Simulation summary

At the r²SCAN level, the La3SiI5 (001) surface [#2] (film thickness 9.1 Å) shows a surface energy of 0.09 J/m².
At the Vashishta (force field) level, the cubic indium monophosphide (110) surface [#216] (film thickness 10.4 Å) shows a surface energy of 0.60 J/m². Measurements on it find a surface energy of 0.86 J/m² (single crystal, (110) face, indentation bend fracture).
At the DFT-LDA level, the tetragonal zirconium(IV) oxide (100) surface (film thickness 5.4 Å) (remark: doubtful: it includes the strain energy of another functional's geometry) shows a surface energy of 2.03 J/m². As measured, ZrO2 (tetragonal, P42/nmc) has a mean surface energy of 0.9 J/m² (powder, nanostructure, surface enthalpy, nanocrystalline, area from XRD crystallite size, oxide melt solution calorimetry).
At the DFT-LDA level, the L11 CuNi (11-20) surface (film thickness 8.7 Å) shows a surface energy of 2.64 J/m².
According to PBE+D3(BJ), the (010) surface plane of Ag2Cu3Al5 intermetallic [#12] (film thickness 6.2 Å) (remark: doubtful: it includes the strain energy of another functional's geometry) has a surface energy of 1.61 J/m².
According to WC, the (001) surface plane of Cu2Zn intermetallic [#63] (film thickness 9.2 Å) (remark: doubtful: it includes the strain energy of another functional's geometry) has a surface energy of 1.59 J/m².
At the AM05 level, the (110) surface plane of NbBi intermetallic [#109] (film thickness 6.8 Å) (remark: doubtful: it includes the strain energy of another functional's geometry) shows a surface energy of 0.65 J/m².
At the GGA-PBEsol level, the (110) surface plane of tin lead sulfide (SnPbS2) [#123] (film thickness 14.6 Å) shows a surface energy of 0.28 J/m².
According to PBE+D3(BJ), the (11-20) surface of GaAl3O6 [R-3] (9.7 Å film) (remark: doubtful: it includes the strain energy of another functional's geometry) has a surface energy of 2.10 J/m².
According to MACE-MPA-0 (machine-learned potential), the (100) surface of GaAl2N3 [Cmc21] (9.4 Å film) has a surface energy of 2.07 J/m².
At the PET-OMat-S (machine-learned potential) level, the dimolybdenum nitride (10-11) surface [#166] (film thickness 12.2 Å) shows a surface energy of 2.10 J/m².
At the GGA-PBEsol level, the (100) surface plane of PdAg3 intermetallic [#139] (film thickness 10.3 Å) (remark: doubtful: it includes the strain energy of another functional's geometry) shows a surface energy of 1.28 J/m².
At the r²SCAN+rVV10 level, the (110) surface of Ta2NbC2Si [I4mm] (8.7 Å film) (remark: doubtful: it includes the strain energy of another functional's geometry) shows a surface energy of 1.96 J/m².
At the r²SCAN level, the (100) surface plane of palladium nickel silicide (PdNiSi2) [#31] (film thickness 5.1 Å) (remark: doubtful: it includes the strain energy of another functional's geometry) shows a surface energy of 1.51 J/m².
At the GGA-PBEsol level, the (111) surface of fluorite-type PtSn2 [Fm-3m] (11.3 Å film) (remark: doubtful: it includes the strain energy of another functional's geometry) shows a surface energy of 0.62 J/m².
At the GGA-PBEsol level, the (10-10) surface plane of AuCuSn2 intermetallic [#164] (film thickness 14.7 Å) shows a surface energy of 0.83 J/m².
At the MACE-MPA-0 (machine-learned potential) level, the RuCoGeSi (001) surface [#4] (film thickness 4.7 Å) shows a surface energy of 1.70 J/m².
According to PW91, the copper monoxide (101) surface [#131] (film thickness 10.3 Å) has a surface energy of 0.81 J/m².
According to PET-OMat-S (machine-learned potential), the PdNiGeSi (100) surface [#31] (film thickness 6.7 Å) has a surface energy of 1.19 J/m².
At the rev-vdW-DF2 level, the corundum-type gallium sesquioxide (0001) surface (film thickness 6.7 Å) (remark: doubtful: it includes the strain energy of another functional's geometry) shows a surface energy of 1.23 J/m².
According to r²SCAN, the (11-20) surface of TiNiSi4 [R-3m] (7.3 Å film) has a surface energy of 1.55 J/m².
At the GGA-PBE level, the (11-20) surface of RuIr [P-6m2] (4.1 Å film) (remark: doubtful: it includes the strain energy of another functional's geometry) shows a surface energy of 3.19 J/m².
At the GGA-PBE level, the (100) surface of Mg3Zn2O5 [C2/m] (17.1 Å film) (remark: doubtful: it includes the strain energy of another functional's geometry) shows a surface energy of 2.89 J/m².
At the GGA-PBE level, the AgCuAs2Te2 (100) surface [#31] (film thickness 6.5 Å) shows a surface energy of 0.19 J/m².
According to GGA-PBE, the (100) surface plane of rubidium lithium sulfide (RbLiS) [#129] (film thickness 8.7 Å) (remark: doubtful: it includes the strain energy of another functional's geometry) has a surface energy of 0.40 J/m².
According to r²SCAN, the (10-10) surface of PdNiSi [P-62m] (5.3 Å film) (remark: doubtful: it includes the strain energy of another functional's geometry) has a surface energy of 1.88 J/m².
According to GGA-PBEsol, the elemental tantalum (110) surface [#229] (film thickness 11.6 Å) has a surface energy of 2.62 J/m². In experiments on Ta (Im-3m), the mean surface energy is 2.5 J/m² (at the melting point).
At the MEAM (force field) level, the (100) surface of D022 VPd3 [I4/mmm] (7.6 Å film) shows a surface energy of 2.18 J/m².
At the GGA-PBEsol level, the ordered MgSn0.5Si0.5N2 (100) surface [#82] (film thickness 4.7 Å) (remark: doubtful: it includes the strain energy of another functional's geometry) shows a surface energy of 1.62 J/m².
At the PET-OMAD-S (machine-learned potential) level, the ordered TiGa0.5Al0.5 (110) surface [#47] (film thickness 4.6 Å) shows a surface energy of 1.79 J/m².
According to EAM (force field), the (100) surface plane of TaW intermetallic [#65] (film thickness 4.9 Å) has a surface energy of 2.65 J/m².
According to MACE-MPA-0 (machine-learned potential), the (10-10) surface of NbAl5 [P6322] (8.7 Å film) has a surface energy of 1.92 J/m².